Calculated properties

When CsP5 (space group No. 44) (spin-unpolarized) is calculated with r2SCAN+rVV10, the calculated bandgap energy is 1.73 eV.
When CrVO4 (chromium vanadate) (space group No. 9) is calculated with HSE06+D3, the calculated bandgap energy is 2.32 eV. Measurements on CrVO4 (phase II) find a band gap of 2.6 eV.
We ran PBE on Mo5Ni4As4 (space group I4/m) (no spin) and found that its calculated bandgap energy is 0.00 eV.
We ran HSE06 on CaBeSbH (space group No. 156) and found that its calculated bandgap energy is 1.88 eV.
When Mn2NbSbO8 (space group No. 44) is calculated with PBE, the calculated bandgap energy is 0.49 eV.
When Ba2DyNbO6 (space group Fm-3m) is calculated with r2SCANh (remark: 4f levels left out), the calculated bandgap energy is 4.37 eV.
When Ba3As2S8 (space group No. 164) is calculated with G0W0 with spin-orbit coupling, the calculated bandgap energy is 2.80 eV.
We ran r2SCAN on MnFe2AlO4(OH)4 (space group No. 4) and found that its calculated bandgap energy is 0.60 eV.
When Cs2HgSn (space group No. 67) is calculated with r2SCAN, the calculated bandgap energy is 0.46 eV.
We ran HSE06 on CaVSi2O6 (space group No. 15) and found that its calculated bandgap energy is 3.35 eV.
We ran PBE on ThO (thorium monoxide) (space group No. 225) and found that its calculated bandgap energy is 0.00 eV.
When Mn2GeO4 (manganese orthogermanate) (space group No. 63) is calculated with r2SCAN+U, the calculated bandgap energy is 1.64 eV.
We ran r2SCAN+D4 on YSBr (space group No. 59) and found that its calculated bandgap energy is 3.28 eV.
We ran HSE06 on ordered AgTe2I0.5Br0.5 (space group No. 5) and found that its calculated bandgap energy is 1.50 eV.
We ran r2SCAN+D3 on Mg(OH)2·H2O (space group Cc) and found that its calculated bandgap energy is 4.95 eV.
We ran r2SCAN on CuNiF4 (space group I41md) and found that its calculated bandgap energy is 0.83 eV.